First-principles data

KLaS<sub>2</sub> (potassium lanthanum sulfide) in R-3m, (11-20) face, 10.6 Å film
functional: HSE06
ionisation energy: 4.89 eV

(110)-oriented ordered Ge<sub>0.75</sub>Si<sub>0.25</sub> surface in I-42d, 15.9 Å film, hydrogen-capped
functional: LDA
ionisation energy: 4.08 eV

RbLiZnO<sub>2</sub> (rubidium lithium zinc oxide) in C2/m, (110) face, 12.7 Å film
functional: BEEF-vdW
ionisation energy: 3.55 eV

Li<sub>2</sub>TiO<sub>3</sub> (lithium metatitanate) in C2/c, (010) face, 12.8 Å film
functional: WC
ionisation energy: 6.25 eV

Bi2Sb4SeTe8 in Cm, sheet, 2 layers
functional: r2SCAN-L
remark: doubtful
ionisation energy: 4.83 eV

(11-20)-oriented Ga<sub>3</sub>B<sub>2</sub>NP<sub>4</sub> surface in R3m, 5.2 Å film
functional: r2SCAN+SOC
ionisation energy: 5.41 eV

(010)-oriented In<sub>2</sub>AlAs<sub>2</sub>Sb surface in Cm, 10.8 Å film
functional: r2SCAN
ionisation energy: 5.08 eV

(100)-oriented scheelite-type RbO<sub>4</sub>I surface, 9.0 Å film
functional: PBEsol
ionisation energy: 7.13 eV

Mo2SSeTe2, neutral Te vacancy (site 2 of 2) in a sheet, 36-atom cell
functional: TASK
remark: doubtful
ionisation energy: 5.19 eV

Mg<sub>2</sub>Nb<sub>2</sub>O<sub>7</sub> (magnesium niobium oxide) in C2/m, (110) face, 5.2 Å film
functional: r2SCAN+SOC
ionisation energy: 7.52 eV

Y2Ge3N4O3 in P-421m, (100) surface, 3.9 Å film
functional: HSEsol
ionisation energy: 5.31 eV

Hf<sub>3</sub>S<sub>2</sub>Se<sub>3</sub>Te in Cm, freestanding sheet, 2 layers
functional: r2SCAN+D3(BJ)
ionisation energy: 5.34 eV

PaCl<sub>4</sub> (protactinium tetrachloride) in I4<sub>1</sub>/amd, (001) face, 7.5 Å film
functional: HSE06
ionisation energy: 6.19 eV

ScOBr, Lu substituting for Sc in a sheet, 1 in 8
functional: r2SCAN
ionisation energy: 7.60 eV

CrI<sub>3</sub> (chromium triiodide), freestanding sheet
functional: BLYP
ionisation energy: 5.65 eV

BeZnTe<sub>2</sub> (beryllium zinc telluride) in P3m1, (11-20) face, 6.2 Å film
functional: r2SCAN
ionisation energy: 5.78 eV